First-principles data

According to HSE06 on r2SCAN+rVV10 geometries, an isolated slab with 2 metal-atom layers built from bulk P42/nmc ZrO2 in the (110) orientation (hkl in the 3.6 × 3.6 × 5.2 Å cell setting, O → 2 F substitution at a coverage of 2 per 26 Å² on each surface) (remark: not checked against measurements; the film left that phase as it relaxed, and what it became depends on the search) has an excess energy per surface area (mean of both faces, relative to the crystal and free HF and H2O at 0 K) of -1.485 J/m², an energy relative to the bulk monoclinic (P21/c) phase and free HF and H2O at 0 K of -1130.3 meV per cation and a magnitude of the difference between its faces' vacuum levels of 0.00 eV.
According to one-shot HSE06 on r2SCAN+rVV10 orbitals and geometries, an isolated slab with 6 metal-atom layers built from bulk P42/nmc Hf0.5Zr0.5O2 in the (001) orientation (orientation referred to a 3.6 Å × 3.6 Å × 5.2 Å cell, cation planes alternately Hf and Zr, 2 surface O per 26 Å² on each face replaced with 2 F apiece) (remark: not checked against measurements; the film left that phase as it relaxed, and what it became depends on the search) has an excess energy per surface area (mean of both faces, relative to the crystal and free HF and H2O at 0 K) of -1.228 J/m², an energy relative to the bulk monoclinic (P21/c) phase and free HF and H2O at 0 K of -201.8 meV per cation and an energy change from the bare film (per O replaced by 2 F, taking up HF and giving off H2O, negative if favorable) of -2.020 eV.
According to PBEsol on r2SCAN+rVV10 geometries, a freestanding (101)-oriented HfO2 thin film 8 cation layers thick, cut from the ferroelectric orthorhombic Pca2_1 phase (polar c axis, in-plane lattice parameters relaxed, as-cut surface areas, clean surfaces, faces labeled by the as-cut polarization) (remark: not checked against measurements; the film left that phase as it relaxed, and what it became depends on the search) has an excess energy per surface area (mean of both faces, relative to the crystal) of 1.133 J/m², an energy relative to the bulk monoclinic (P21/c) phase of 381.6 meV per cation and a vacuum level at the polarization's positive face minus that at its negative face of -0.01 eV.